First-principles data

According to DFT (PBEsol), RuCuZnSn (F-43m) has a volume of 14.7 Å³ per atom.
According to HSEsol, Hf2Ti3Pt (R-3m) has a density of states within about 0.2 eV of the Fermi level of 0.922 states/eV per atom.
At the DFT (PBEsol) level, rhombohedral CdPb<sub>3</sub>S<sub>4</sub> (R3m) (at 0.5 GPa) (remark: without LO-TO splitting) shows a highest zone-center phonon frequency of 284 cm⁻¹.
At the DFT (r2SCAN) level, tetragonal BaMgRh<sub>2</sub>N<sub>2</sub> (P4/mmm) shows a formation energy of -0.18 eV per atom.